Within PET-MAD-S 1.6 (machine-learned potential), CdHgSnGeAs₄ [#82] is found to have a transverse speed of sound in a polycrystal of 2.043 km/s and an elastic Debye temperature of 227.0 K. Within MACE-MPA-0 (machine-learned potential), Mg₂Zn₂Se₃Te [#8] is found to have a transverse speed of sound in a polycrystal of 2.052 km/s and an elastic Debye temperature of 227.7 K. Hf₃ZrMo₆Cr₂ [#160] was studied in MACE-MPA-0 (machine-learned potential), where its transverse speed of sound in a polycrystal equals 2.508 km/s and its elastic Debye temperature equals 324.0 K. Within PET-OMAD-S (machine-learned potential), La2CuOsSi6 [Amm2] is found to have a transverse speed of sound in a polycrystal of 2.517 km/s and an elastic Debye temperature of 323.9 K. Within PBEsol, MoWS6 [C2/m] is found to have a transverse speed of sound in a polycrystal of 3.092 km/s and an elastic Debye temperature of 385.5 K. Within r2SCAN, Sc₃In₂N₅ [#71] is found to have a transverse speed of sound in a polycrystal of 4.594 km/s and an elastic Debye temperature of 663.1 K. Within PBEsol, Na₂CdGeTe₂Se₂ [#5] is found to have a transverse speed of sound in a polycrystal of 1.496 km/s and an elastic Debye temperature of 165.2 K. Within PBEsol, Sc₂InYN₄ [#10] is found to have a transverse speed of sound in a polycrystal of 4.612 km/s and an elastic Debye temperature of 658.8 K.